When PbCdTe2 (R-3m, #166) is calculated with optB86b-vdW (remark: doubtful: it includes the strain energy of another functional's geometry), the E_form is -0.3 eV atom⁻¹.
We ran PBE+D3(BJ) on WMoTe4 (Pmn21) and found that its E_form is -0.2 eV atom⁻¹.